Computed values

Q: What does r2SCAN+rVV10 on r2SCAN geometries give for brittle cleavage on a (111) plane containing an interstitial fluorine layer in aluminium (Fm-3m) (3.63 F atoms/nm² (1 per 4 primitive surface cells), charge-neutral supercell, cleaved between atomic layers 2.30 Å apart) (remark: not checked against measurements)?
A: The W_sep(with F) − W_sep(pure) per F atom for rigid cleavage is -1.56 eV, the rigid-block cohesive strength estimated at the separation of maximum traction in r2SCAN is 6.06 GPa and the peak traction change Δσ_max/σ_max,0 relative to the pure crystal (estimated at the r²SCAN peak opening) is -56.7 %.